Computed values

Task: estimate the r²SCAN with semicore states result for a Ga atom (bonded to 4 O at 1.81 to 1.91 Å) in amorphous InGaZnO4 of low density (4.75 g/cm³) (defect-free, quenched sample 3) (remark: such values missed their lab check; a learned potential made the glass).
Answer: C_Q(⁷¹Ga) 25.5 MHz

Task: estimate the HSE06 on r²SCAN geometries result for a Ga atom (bonded to 4 O and 1 H; to 5 O without the defect; 1.80 Å from the defect) at an O vacancy holding two H (charge 0; as two H on metals; the missing O was bonded to 4 Ga; nearest metals Ga at 1.8 Å, Ga at 2.1 Å, Ga at 2.2 Å, Ga at 2.3 Å and Ga at 3.2 Å) in Ga2O3 with an amorphous structure (remark: such values missed their lab check; a learned potential made the glass).
Answer: C_Q(⁷¹Ga) -15.7 MHz